{"compound": "Y2NbC2", "space_group": "C2/c", "method": "DFT-r2SCAN", "wavelength (dip in reflectance) [nm]": 540, "reflectance (dip in reflectance) [%]": 32}
{"compound": "YRh2B", "space_group": "P6222", "method": "DFT-r2SCAN", "wavelength (dip in reflectance) [nm]": 510, "reflectance (dip in reflectance) [%]": 47}
{"compound": "YPd3Ag2", "space_group": "Cmmm", "method": "DFT-r2SCAN", "wavelength (dip in reflectance) [nm]": 510, "reflectance (dip in reflectance) [%]": 45}
{"compound": "Sr6MgZn5", "space_group": "Cmmm", "method": "DFT-r2SCAN", "wavelength (dip in reflectance) [nm]": 690, "reflectance (dip in reflectance) [%]": 57}